Calculated properties

## CaPtP in P-6m2, (11-20) surface, 4.0 Å film
r²SCAN+D3(BJ)+SOC results
D(E) averaged from about 0.2 eV below to about 0.2 eV above EF: 0.659 states/eV per atom

## (100) LaRhGa surface in P4/nmm, film thickness 4.3 Å
PBEsol results
D(E) averaged from about 0.2 eV below to about 0.2 eV above EF: 0.983 states/eV per atom

## (110) MgPd2Sb surface in Fm-3m, film thickness 9.1 Å
HSE03+SOC results
remark: doubtful
D(E) averaged from about 0.2 eV below to about 0.2 eV above EF: 0.276 states/eV per atom

## (100) Sc2In3 surface in P4/m, film thickness 3.5 Å
r²SCAN+D3(BJ) results
remark: doubtful
D(E) averaged from about 0.2 eV below to about 0.2 eV above EF: 0.973 states/eV per atom

## (110) Ti2InGa surface in P4/mmm, film thickness 4.1 Å
HSE06 results
D(E) averaged from about 0.2 eV below to about 0.2 eV above EF: 1.180 states/eV per atom

## La3Pt2Si4 in C2/m, (001) surface, 8.3 Å film
r2SCAN results
D(E) averaged from about 0.2 eV below to about 0.2 eV above EF: 0.797 states/eV per atom

## ScAg2Zn in Cmcm
PBEsol results
D(E) averaged from about 0.2 eV below to about 0.2 eV above EF: 0.587 states/eV per atom

## (001) Y4Ga2N surface in I4/mmm, film thickness 22.3 Å
r²SCAN+D3(BJ)+SOC results
D(E) averaged from about 0.2 eV below to about 0.2 eV above EF: 0.470 states/eV per atom

## V3S2 in I4/mmm, two-dimensional (2D) nanosheet, 3-layer-thick film
MS-B86bl results
D(E) averaged from about 0.2 eV below to about 0.2 eV above EF: 0.612 states/eV per atom

## Cs3Rb3Bi2, (11-20) film, about 10 Å thick
PBEsol results
D(E) averaged from about 0.2 eV below to about 0.2 eV above EF: 0.847 states/eV per atom

## (10-10) AuIn surface in P63/mmc, film thickness 3.7 Å
r²SCAN+SOC results
remark: doubtful
D(E) averaged from about 0.2 eV below to about 0.2 eV above EF: 0.437 states/eV per atom

## Y3AgZn2 in P4/mmm
HSE06 results
D(E) averaged from about 0.2 eV below to about 0.2 eV above EF: 0.638 states/eV per atom

## NaAlSi in P4/nmm
r2SCAN results
D(E) averaged from about 0.2 eV below to about 0.2 eV above EF: 0.105 states/eV per atom

## (110) ZrMnRh2 surface in Fm-3m, film thickness 6.6 Å
HSE06 results
D(E) averaged from about 0.2 eV below to about 0.2 eV above EF: 0.453 states/eV per atom
spin polarisation of the electronic states near the Fermi level: -38.96 %
largest on-site spin moment: 4.458 μ_B

## (101) SrMnSb2 surface in P4/nmm, film thickness 12.2 Å
mBEEF results
remark: not the ground state
D(E) averaged from about 0.2 eV below to about 0.2 eV above EF: 0.554 states/eV per atom
spin polarisation of the electronic states near the Fermi level: 14.51 %
largest on-site spin moment: 3.517 μ_B

## RuIr4 in I4/m
HSE12 results
D(E) averaged from about 0.2 eV below to about 0.2 eV above EF: 0.642 states/eV per atom

## (100) CaPdBi surface in Pnma, film thickness 11.1 Å
HSE06 results
remark: doubtful: the cells may differ in a second way, such as a distortion that only some of them made, so their differences needn't come from the stated change
D(E) averaged from about 0.2 eV below to about 0.2 eV above EF: 0.360 states/eV per atom

## (100) BaAl2Ge2 surface in I4/mmm, film thickness 8.5 Å
PBEsol results
remark: doubtful
D(E) averaged from about 0.2 eV below to about 0.2 eV above EF: 0.468 states/eV per atom

## RuPt5 in P4/mmm, (110) surface, 7.7 Å film
HSEsol results
D(E) averaged from about 0.2 eV below to about 0.2 eV above EF: 0.902 states/eV per atom

## michenerite (PdBiTe), (001)-oriented surface, film thickness 10.0 Å
PBEsol results
D(E) averaged from about 0.2 eV below to about 0.2 eV above EF: 0.423 states/eV per atom

## PdSe2, (11-20) film, about 8 Å thick, with Mo for the outermost Pd
r2SCAN results
D(E) averaged from about 0.2 eV below to about 0.2 eV above EF: 0.676 states/eV per atom

## Ru2PtGa3, thin (010)-oriented layer, parent-cubic {110} orientation, thickness of about 13 Å, with replacement of the outermost ruthenium by copper
LDA results
remark: doubtful
D(E) averaged from about 0.2 eV below to about 0.2 eV above EF: 0.437 states/eV per atom

## PtPd2Te6, thin (11-20)-oriented layer, t_film ≈ 10 Å, surface ∥ parent {10-10}_hex
PBEsol results
D(E) averaged from about 0.2 eV below to about 0.2 eV above EF: 0.385 states/eV per atom

## (110) Ba2Zn surface in I4/mmm, film thickness 8.6 Å
r²SCAN+SOC results
D(E) averaged from about 0.2 eV below to about 0.2 eV above EF: 1.038 states/eV per atom

## Li2HgHF6 in C2/m
HSE06 results
D(E) averaged from about 0.2 eV below to about 0.2 eV above EF: 0.267 states/eV per atom

## Pd2AgSb in Fm-3m, (110) surface, 6.8 Å film
mBEEF results
remark: doubtful
D(E) averaged from about 0.2 eV below to about 0.2 eV above EF: 0.461 states/eV per atom

## RuCo4Ni in Amm2, (010) surface, 7.5 Å film
PBEsol results
D(E) averaged from about 0.2 eV below to about 0.2 eV above EF: 1.361 states/eV per atom
spin polarisation of the electronic states near the Fermi level: -39.74 %
largest on-site spin moment: 1.950 μ_B

## Ir5Pt in Cmmm
PBEsol results
D(E) averaged from about 0.2 eV below to about 0.2 eV above EF: 0.996 states/eV per atom

## Mg2Ag2In, thin (100)-oriented layer, approximately 8 Å thick, indexed in the unit cell of the ordered structure
HSE06 results
D(E) averaged from about 0.2 eV below to about 0.2 eV above EF: 0.357 states/eV per atom

## (100) Ba2Mg6In surface in C2/m, film thickness 10.6 Å
HSE06 results
remark: doubtful
D(E) averaged from about 0.2 eV below to about 0.2 eV above EF: 0.625 states/eV per atom

## (10-10) CaCu2Al surface in P63/mmc, film thickness 10.9 Å
HSE06 results
remark: doubtful
D(E) averaged from about 0.2 eV below to about 0.2 eV above EF: 0.321 states/eV per atom

## CaMnSb2 in P4/nmm, (101) surface, 4.0 Å film
r2SCAN results
remark: not the ground state
D(E) averaged from about 0.2 eV below to about 0.2 eV above EF: 0.294 states/eV per atom
largest on-site spin moment: 3.746 μ_B